Calculated properties

r2SCAN+rVV10 predicts that the reaction HCl(g) → HCl(surface, split or whole) on initially bare bixbyite In2O3(111) surface at an adsorbed HCl coverage of 6.8 nm⁻² (1.78 nm² surface cell) (remark: not checked against measurements; a rebuilt layer, which a real surface needn't reach) has a ΔE_r averaged over coverage from 0 to this value of -1.63 eV and a mean reaction energy between 5.1 nm⁻² and this coverage of -0.98 eV.
PBEsol gives the coincidence interface of Mo(110) with bcc Ta(110) (matched at 9:8 surface cells, rotated by 19.5°, Ta strained by 1.1% and 1.1%) (remark: not checked against measurements; an idealized interface; a lower structure may exist; an atom of the conductor has entered the other material) a work of separation for cleavage within the Mo, with its interfacial layer left attached of 6.23 J m-2.